a calculation of effective masses (r²SCAN on HSE06+D3's structure, without spin-orbit coupling) run on ScInTe3 (Cmc21) finished: hole mass in the lightest direction = 0.30 mₑ, hole mass in the heaviest direction = 0.70 mₑ, density-of-states mass of the holes = 0.48 mₑ, holes' distance to the next band at their edge = 0.10 eV, holes' least distance to the next band, among the states near their edge = 0.04 eV, distance from the holes' edge to the other spin's = 0.00 eV
r²SCAN+rVV10 run on Hg3SbBr2Cl (Pm) finished: hole mass in the lightest direction = 0.07 mₑ, hole mass in the heaviest direction = 3.59 mₑ, density-of-states mass of the holes = 0.62 mₑ, holes' distance to the next band at their edge = 0.66 eV, holes' least distance to the next band, among the states near their edge = 0.57 eV, distance from the holes' edge to the other spin's = 0.00 eV